First-principles data

r²SCAN with spin–orbit coupling gives C14H12F2MgO6 (P21/c) a hole-band spin splitting of 0.00 meV, a VB spin-splitting coefficient α of 0.00 eV Å, a magnitude of the conduction-band spin splitting of 0.00 meV and a SOC-induced spin-splitting parameter α (conduction band) of 0.00 eV Å.

r²SCAN+rVV10 gives C20H18Br2O4 (P-1, No. 2) an energy separation between the two highest valence bands of 0.41 eV.

r²SCAN shifted to the HSE06 gap gives NaLiCdF4 (Imma, No. 74) a direct-transition absorption onset at α = 1 × 10⁴ cm⁻¹ of 6.90 eV, a calculated absorption threshold measured from the band-gap energy of 0.66 eV, a direct-transition absorption onset at α = 10 × 10⁴ cm⁻¹ of 7.52 eV, a direct optical absorption coefficient α at λ = 589 nm of 0.00 per μm and a theoretical maximum power conversion efficiency of a 0.5 μm thick solar cell from direct absorption of 0.0 %.

r²SCAN gives Sr3Au2 (P4/mbm, No. 127) a B_0 of 34 GPa.